Computed values

| crystal | space group | case | theory | remark | defect formation energy [eV] |
|---|---|---|---|---|---|
| Al4 Mg1 O7 | C2/c | neutral oxygen vacancy (site 3 of 4), 48-site supercell, all Δμ = 0 relative to the elemental phases | hybrid DFT (HSE06) | - | 6.56 |
| Cr3 Cu2 S8 Sb1 | R-3m | neutral sulfur self-interstitial, 28-site supercell, all Δμ = 0 relative to the elemental phases | DFT (PBEsol) | - | 1.94 |
| Nb2 Pt1 S8 Ti1 | P3m1 | neutral platinum-on-sulfur antisite defect (site 5 of 8), 36-site supercell, all Δμ = 0 relative to the elemental phases | DFT (LDA) | doubtful: it includes the strain energy of another functional's geometry | 2.89 |
| Ga1 In4 P2 Sb3 | P1 | neutral phosphorus vacancy (next to 4 In), 30-site supercell, all Δμ = 0 relative to the elemental phases | DFT (r2SCAN) | - | 2.50 |
| PbCd3Se2Te2 | Pm | neutral Cd vacancy (site 1 of 3), 32-atom cell, from the pure elements | DFT (r2SCAN) | - | 2.15 |
| Ga4 Nb2 Ti1 | I4/mmm | neutral titanium vacancy, 28-site supercell, all Δμ = 0 relative to the elemental phases | DFT (r2SCAN) | - | 2.32 |
| Bi1 Ga1 Mg2 O6 | R3 | neutral bismuth vacancy, 40-site supercell, all Δμ = 0 relative to the elemental phases | DFT (PBEsol) | - | 9.73 |
| Mg14 Sb1 Si1 | P-6m2 | neutral nitrogen interstitial, 32-site supercell, all Δμ = 0 relative to the elemental phases | DFT (r2SCAN) | - | -1.89 |